{"compound": "Zn3P2S8", "space_group": "P-4n2, no. 118", "method": "r2SCAN with HSE06 band edges", "p-type Fermi-level pinning energy relative to the valence band maximum [eV]": 0.61, "n-type pinning energy below the conduction band minimum [eV]": 1.64}
{"compound": "Ba3Sr4O7", "space_group": "Immm, no. 71", "method": "r2SCAN with HSE06 band edges", "remark": "only lower bounds", "p-type Fermi-level pinning energy relative to the valence band maximum [eV]": 0.25, "n-type pinning energy below the conduction band minimum [eV]": -0.01}
{"compound": "Zn2SeS", "space_group": "P3m1", "method": "r2SCAN with HSE06 band edges", "p-type Fermi-level pinning energy relative to the valence band maximum [eV]": -0.59, "n-type pinning energy below the conduction band minimum [eV]": 0.03}
{"compound": "Fe2TiSi", "space_group": "Fm-3m, no. 225", "method": "r2SCAN with HSE06 band edges", "p-type Fermi-level pinning energy relative to the valence band maximum [eV]": -0.18, "n-type pinning energy below the conduction band minimum [eV]": 0.77}
{"compound": "Rb4ThMo4O16", "space_group": "C2/c", "method": "r2SCAN with HSE06 band edges", "p-type Fermi-level pinning energy relative to the valence band maximum [eV]": 1.78}
{"compound": "MgCdSi2As4", "space_group": "I-4", "method": "r2SCAN with HSE06 band edges", "p-type Fermi-level pinning energy relative to the valence band maximum [eV]": -0.03, "n-type pinning energy below the conduction band minimum [eV]": 0.29}
{"compound": "GaAlP2", "space_group": "P-4m2, no. 115", "method": "r2SCAN with HSE06 band edges", "p-type Fermi-level pinning energy relative to the valence band maximum [eV]": -0.27, "n-type pinning energy below the conduction band minimum [eV]": -0.53}
{"compound": "sulvanite-type Cu3TaS4", "method": "r2SCAN with HSE06 band edges", "p-type Fermi-level pinning energy relative to the valence band maximum [eV]": -0.20, "n-type pinning energy below the conduction band minimum [eV]": 0.96}
{"compound": "La3CuGeSe7", "space_group": "P63, no. 173", "method": "r2SCAN+rVV10 with HSE06 band edges", "p-type Fermi-level pinning energy relative to the valence band maximum [eV]": -0.12, "n-type pinning energy below the conduction band minimum [eV]": 0.43}
{"compound": "GeIrSe", "space_group": "P21, no. 4", "method": "r2SCAN with HSE06 band edges", "p-type Fermi-level pinning energy relative to the valence band maximum [eV]": 0.33, "n-type pinning energy below the conduction band minimum [eV]": 0.06}
{"compound": "orthorhombic BaGe2", "method": "r2SCAN with HSE06 band edges", "p-type Fermi-level pinning energy relative to the valence band maximum [eV]": -0.36, "n-type pinning energy below the conduction band minimum [eV]": -0.56}
{"compound": "ThNBr", "space_group": "P4/nmm, no. 129", "method": "r2SCAN+rVV10 with HSE06 band edges", "p-type Fermi-level pinning energy relative to the valence band maximum [eV]": 0.96, "n-type pinning energy below the conduction band minimum [eV]": -0.73}
{"compound": "Ba2MgB6O12", "space_group": "R-3, no. 148", "method": "r2SCAN with HSE06 band edges", "remark": "only lower bounds", "p-type Fermi-level pinning energy relative to the valence band maximum [eV]": 1.58, "n-type pinning energy below the conduction band minimum [eV]": 1.56}
{"compound": "Zn2SnSiP4", "space_group": "I-4, no. 82", "method": "r2SCAN with HSE06 band edges", "p-type Fermi-level pinning energy relative to the valence band maximum [eV]": 0.05, "n-type pinning energy below the conduction band minimum [eV]": 0.31}
{"compound": "half-Heusler HfCoSb", "space_group": "F-43m, no. 216", "method": "r2SCAN with HSE06 band edges", "p-type Fermi-level pinning energy relative to the valence band maximum [eV]": -0.25, "n-type pinning energy below the conduction band minimum [eV]": -0.41}
{"compound": "Ag2Ga2TeSe3", "space_group": "C2", "method": "r2SCAN+rVV10 with HSE06 band edges", "p-type Fermi-level pinning energy relative to the valence band maximum [eV]": -0.03, "n-type pinning energy below the conduction band minimum [eV]": 0.43}